{"compound": "Pb2Sn2SeS3", "system": "nanosheet", "method": "DFT (PBEsol)", "remark": "doubtful", "ionization potential [eV]": 4.05}